DFT results

At the HISS level, a near-interfacial N-vacancy defect in a stack of hexagonal BN on single-layer WSe2 (5.1 Å into the h-BN from interface 1, at a site bonded to 3 B) (remark: one site in one model; shallow levels aren't counted; includes a wider rearrangement of the stack) shows a charge state of lowest formation energy for E_F from E_v to E_c of monolayer WSe2 of 1 e.
According to HSE06+D3(BJ), (V_O + N) near the interface of monolayer WSe2 with an overlying amorphous Al2O3 film (distance from interface 1 into the amorphous Al2O3: 1.7 Å) (remark: one site in one model; shallow levels aren't counted) has a charge state of lowest formation energy for E_F from E_v to E_c of monolayer WSe2 of -1 e.